DFT results

According to rev-vdW-DF2//r²SCAN+rVV10, Si₂H₆ on H-terminated Si(111), all top-layer Si dangling bonds capped by H (coverage 0.87 per nm², intact) (remark: not checked against measurements) has a ΔE_ads (negative means binding) of -0.23 eV. According to r²SCAN ΔSCF on r²SCAN+rVV10 geometries, a Hf atom (bonded to 4 O, and to 2 O of the surface) of intact adsorbed Hf(OMe)4 on SiO₂(101) (α-cristobalite, single SiOH: 4.9 nm⁻²) (coverage 0.61 per nm²) (remark: not checked against measurements; less sure for a transition metal in a compound) has a core-level Hf 4f7/2 binding-energy shift (relative to Hf bonded to 4 O in gaseous Hf(OMe)4) of 0.17 eV, an initial-state part of the Hf 4f7/2 shift (relative to Hf bonded to 4 O in gaseous Hf(OMe)4) of 0.86 eV and a final-state (screening) part of the Hf 4f7/2 shift (relative to Hf bonded to 4 O in gaseous Hf(OMe)4) of -0.69 eV.